DFT results

Hf2Ge3Sb (Cmcm), (001) surface by PET-MAD, on structures that it relaxed and DFT didn't (remark: on (001), with the saddle 0.01 eV below the gas) -> energy barrier for dissociating gaseous H₂ on the surface from a machine learning force field (MLFF), with structures optimised by the same model 0.00 eV
PbFCl-type CaBrF (P4/nmm) by PBEsol ΔSCF -> Stokes shift of Ce(III) luminescence 0.31 eV, Ce³⁺ 5d-to-CB energy separation ΔE 1.55 eV